Calculated properties

When an O atom (bonded to 1 In and 2 Zn at 1.89 to 2.03 Å) in low-density a-InGaZnO$_{4}$ (ρ = 4.75 g/cm³) (pristine, quenched model 7) is calculated with LAK on r²SCAN geometries (remark: such values missed their lab check; a learned potential made the glass), the quadrupole coupling C_Q of ¹⁷O is 5.13 MHz.